Computed values

compound	symmetry	system	method	remark	substitution energy [eV]
ThCr2Si2-type NpCo2Si2	-	Ge_Si defect, 1/10 substitution	vdW-DF2	not the ground state; doubtful: it includes the strain energy of another functional's geometry	0.54
orthorhombic BaNiGa2	Cmcm, no. 63	Cu_Ni defect, 1/8 substitution	BEEF-vdW	doubtful: it includes the strain energy of another functional's geometry	0.33
rhombohedral InGaAl2O6	R3m, no. 160	Zn_Ga defect, 1/4 substitution	optPBE-vdW	doubtful: it includes the strain energy of another functional's geometry	2.66
orthorhombic Nb5Si3	Fmmm, no. 69	Mg_Si defect (9-fold site), 1/12 substitution	rMS-RPBEl	doubtful: it includes the strain energy of another functional's geometry	3.46
orthorhombic Sn4Sb3Te	Cmmm, no. 65	Se_Te defect, 1/4 substitution	r2SCAN meta-GGA	-	-0.20
tetragonal Ni2AuSn	I4/mmm, no. 139	Pb_Sn defect, 1/8 substitution	SevenNet-l3i5 (machine-learned potential)	doubtful: it relaxed to a cell whose proportions differ from the given one's by over 8%	0.97
monoclinic TiPd2Au4	C2/m, no. 12	W_Ti defect, 1/4 substitution	MS-PBEl	doubtful: it includes the strain energy of another functional's geometry	2.70
tetragonal Zr2TiC3	I4/mmm, no. 139	vanadium-on-Ti substitution, 1/5 substitution	SG4	-	1.18
monoclinic Zr2Ti3Ni2	C2/m, no. 12	Ag_Ni defect, 1/8 substitution	PET-OMat-S (machine-learned potential)	-	1.48
cubic NaIn2GaF6	Fm-3m, no. 225	Al_Ga defect, 1/4 substitution	DFT (PBEsol)	-	-3.52
monoclinic Hg2As3Br	C2/c, no. 15	Ga_Hg defect, 1/12 substitution	PET-OMat-S (machine-learned potential)	-	-0.44
TiAg2Al9	P4/mmm	Au substituting for Ag, 1 in 8	r2SCAN meta-GGA	-	-0.72